Simulation summary

Cr4OS5 (space group C2)
functional: r²SCAN
magnetic moment per atom: 0.0 μB/atom

TlLiSe2 (space group P-3m1)
functional: HSEsol
magnetic moment per atom: 0.0 μB/atom

Fe3Rb4Cl12 (space group R-3m)
functional: r2SCAN+U+rVV10
magnetic moment per atom: 0.0 μB/atom

Nb3YO6 (space group P6_322)
functional: GGA-PBE
magnetic moment per atom: 0.0 μB/atom